{"compound": "bismuth indium niobium oxide Bi₂InNbO₇", "space_group": "Imma", "method": "DFT (r2SCAN)", "magnitude of the Nb quadrupole coupling constant [MHz]": 63.8, "highest pure quadrupole resonance frequency of niobium [MHz]": 10.6}
{"compound": "cesium potassium tin bromide Cs₂KSn₂Br₇", "space_group": "I4/mmm", "method": "r2SCAN+rVV10", "magnitude of the K quadrupole coupling constant [MHz]": 0.285, "highest pure quadrupole resonance frequency of potassium [MHz]": 0.142, "zz component of the Sn electric-field-gradient tensor in its principal axis system [×10²¹ V/m²]": -0.47, "electric field gradient asymmetry η at the tin nucleus": 0.00}
{"compound": "Na2Ba2UO2S4", "space_group": "P-1", "method": "DFT (r2SCAN)", "magnitude of the Ba quadrupole coupling constant [MHz]": 43.5, "highest pure quadrupole resonance frequency of barium [MHz]": 22.6, "zz component of the U electric-field-gradient tensor in its principal axis system [×10²¹ V/m²]": 23.9, "electric field gradient asymmetry η at the uranium nucleus": 0.21, "zz component of the O electric-field-gradient tensor in its principal axis system [×10²¹ V/m²]": 1.08, "electric field gradient asymmetry η at the oxygen nucleus": 0.83}
{"compound": "C4H8F4MoN2O4Zn", "space_group": "P3121", "method": "r2SCAN+rVV10", "magnitude of the Mo quadrupole coupling constant [MHz]": 5.33, "highest pure quadrupole resonance frequency of molybdenum [MHz]": 1.41}
{"compound": "CaLaZn₁₀ intermetallic", "space_group": "Pmmm", "method": "DFT (r2SCAN)", "magnitude of the La quadrupole coupling constant [MHz]": 5.26, "highest pure quadrupole resonance frequency of lanthanum [MHz]": 1.04}
{"compound": "strontium bismuth iron oxide Sr₂BiFeO₆", "space_group": "I4/m", "method": "r2SCAN+U", "magnitude of the Bi quadrupole coupling constant [MHz]": 26.8, "highest pure quadrupole resonance frequency of bismuth [MHz]": 4.47, "zz component of the Fe electric-field-gradient tensor in its principal axis system [×10²¹ V/m²]": 1.25, "electric field gradient asymmetry η at the iron nucleus": 0.00}
{"compound": "cesium beryllium bromide CsBeBr₃", "space_group": "C2/m", "method": "r2SCAN+rVV10", "magnitude of the Be quadrupole coupling constant [MHz]": 0.273, "highest pure quadrupole resonance frequency of beryllium [MHz]": 0.153}
{"compound": "SrAu₃Zn₂ intermetallic", "space_group": "P6/mmm", "method": "DFT (r2SCAN)", "magnitude of the Zn quadrupole coupling constant [MHz]": 10.9, "highest pure quadrupole resonance frequency of zinc [MHz]": 3.27}
{"compound": "LaCuGa₄ intermetallic", "space_group": "Cmcm", "method": "DFT (r2SCAN)", "magnitude of the Cu quadrupole coupling constant [MHz]": 2.65, "highest pure quadrupole resonance frequency of copper [MHz]": 1.36}
{"compound": "magnesium gallium chromium sulfide MgGaCrS₄", "space_group": "Imma", "method": "DFT (r2SCAN)", "magnitude of the Ga quadrupole coupling constant [MHz]": 4.16, "highest pure quadrupole resonance frequency of gallium [MHz]": 2.37, "zz component of the Cr electric-field-gradient tensor in its principal axis system [×10²¹ V/m²]": -0.89, "electric field gradient asymmetry η at the chromium nucleus": 0.34, "magnitude of the Cr quadrupole coupling constant [MHz]": 3.21, "highest pure quadrupole resonance frequency of chromium [MHz]": 1.64}
{"compound": "aluminum chromium oxide Al₂CrO₅", "space_group": "C2/c", "method": "r2SCAN+U", "magnitude of the Cr quadrupole coupling constant [MHz]": 30.8, "highest pure quadrupole resonance frequency of chromium [MHz]": 16.5}
{"compound": "C₁₅H₆BrNO₃", "space_group": "P1̄", "method": "r2SCAN+rVV10", "magnitude of the Br quadrupole coupling constant [MHz]": 583, "highest pure quadrupole resonance frequency of bromine [MHz]": 293}
{"compound": "Ca₄Zn₂In intermetallic", "space_group": "R3̄m", "method": "DFT (r2SCAN)", "magnitude of the In quadrupole coupling constant [MHz]": 12.4, "highest pure quadrupole resonance frequency of indium [MHz]": 2.07}
{"compound": "barium magnesium bismuth antimonide Ba₂MgBiSb", "space_group": "Cmc2₁", "method": "r2SCAN+rVV10", "magnitude of the Bi quadrupole coupling constant [MHz]": 232, "highest pure quadrupole resonance frequency of bismuth [MHz]": 38.5, "zz component of the Sb electric-field-gradient tensor in its principal axis system [×10²¹ V/m²]": 13.0, "electric field gradient asymmetry η at the antimony nucleus": 0.85, "magnitude of the Sb quadrupole coupling constant [MHz]": 171, "highest pure quadrupole resonance frequency of antimony [MHz]": 46.4}
{"compound": "zinc gallium aluminum telluride ZnGaAlTe₄", "space_group": "I4̄", "method": "r2SCAN+rVV10", "magnitude of the Ga quadrupole coupling constant [MHz]": 0.726, "highest pure quadrupole resonance frequency of gallium [MHz]": 0.363, "zz component of the Al electric-field-gradient tensor in its principal axis system [×10²¹ V/m²]": 0.15, "electric field gradient asymmetry η at the aluminum nucleus": 0.00, "magnitude of the Al quadrupole coupling constant [MHz]": 0.533, "highest pure quadrupole resonance frequency of aluminum [MHz]": 0.160}
{"compound": "SrAuZn2Ge", "space_group": "I4mm", "method": "DFT (r2SCAN)", "magnitude of the Zn quadrupole coupling constant [MHz]": 4.78, "highest pure quadrupole resonance frequency of zinc [MHz]": 1.41, "zz component of the Ge electric-field-gradient tensor in its principal axis system [×10²¹ V/m²]": 6.61, "electric field gradient asymmetry η at the germanium nucleus": 0.00, "magnitude of the Ge quadrupole coupling constant [MHz]": 31.3, "highest pure quadrupole resonance frequency of germanium [MHz]": 5.22}
{"compound": "SrCaAg intermetallic", "space_group": "Pnma", "method": "DFT (r2SCAN)", "magnitude of the Ca quadrupole coupling constant [MHz]": 0.751, "highest pure quadrupole resonance frequency of calcium [MHz]": 0.158, "zz component of the Ag electric-field-gradient tensor in its principal axis system [×10²¹ V/m²]": -2.45, "electric field gradient asymmetry η at the silver nucleus": 0.71}
{"compound": "URb₂OCl₅", "space_group": "I4mm", "method": "r2SCAN+U", "magnitude of the O quadrupole coupling constant [MHz]": 0.022, "highest pure quadrupole resonance frequency of oxygen [MHz]": 0.007}
{"compound": "magnesium manganese vanadium oxide MgMnV₄O₁₂", "space_group": "C2", "method": "r2SCAN+U", "magnitude of the Mn quadrupole coupling constant [MHz]": 21.6, "highest pure quadrupole resonance frequency of manganese [MHz]": 6.08}
{"compound": "Ta4NiAs", "space_group": "I422", "method": "DFT (r2SCAN)", "magnitude of the Ni quadrupole coupling constant [MHz]": 18.2, "highest pure quadrupole resonance frequency of nickel [MHz]": 9.08, "zz component of the As electric-field-gradient tensor in its principal axis system [×10²¹ V/m²]": 6.08, "electric field gradient asymmetry η at the arsenic nucleus": 0.00, "magnitude of the As quadrupole coupling constant [MHz]": 45.7, "highest pure quadrupole resonance frequency of arsenic [MHz]": 22.9}
{"compound": "Na3Bi3USe8", "space_group": "R-3m", "method": "r2SCAN+rVV10", "magnitude of the Bi quadrupole coupling constant [MHz]": 62.4, "highest pure quadrupole resonance frequency of bismuth [MHz]": 9.62}
{"compound": "Ba₂MnO₆H₆", "space_group": "P2₁/c", "method": "r2SCAN+U", "magnitude of the Mn quadrupole coupling constant [MHz]": 44.7, "highest pure quadrupole resonance frequency of manganese [MHz]": 13.0}
{"compound": "sodium zinc vanadium oxide NaZnVO₄", "space_group": "I4̄", "method": "DFT (r2SCAN)", "magnitude of the Zn quadrupole coupling constant [MHz]": 5.95, "highest pure quadrupole resonance frequency of zinc [MHz]": 1.79, "zz component of the V electric-field-gradient tensor in its principal axis system [×10²¹ V/m²]": -0.97, "electric field gradient asymmetry η at the vanadium nucleus": 0.00, "magnitude of the V quadrupole coupling constant [MHz]": 1.21, "highest pure quadrupole resonance frequency of vanadium [MHz]": 0.260}
{"compound": "zinc titanium nitride ZnTi₃N₂", "space_group": "P6₃/mmc", "method": "DFT (r2SCAN)", "magnitude of the N quadrupole coupling constant [MHz]": 0.166, "highest pure quadrupole resonance frequency of nitrogen [MHz]": 0.125}